{"formula": "2H-AlN", "case": "aluminum–nitrogen divacancy (V_Al–V_N), charge -1, spin 1/2, about Cs symmetry, nucleus: Al with 4 N at 1.87 to 1.93 Å, 5.05 Å from the atom with the most spin, mean of 2 alike", "xc": "PBEsol on HSE06 geometries", "remark": "the isotropic part lacks core polarization", "a_iso(²⁷Al) [MHz]": 7.31, "b(²⁷Al) = (A∥ − A_iso)/2 [MHz]": 0.80}